Crystal  Symmetry  Functional  Result
MgCdHg2Te4  I-4m2  MACE-MPA-0 (machine-learned potential)  bulk modulus 34 GPa
Li2HfZr3N6  Cm  PBEsol  volume 11.6 Å³ per atom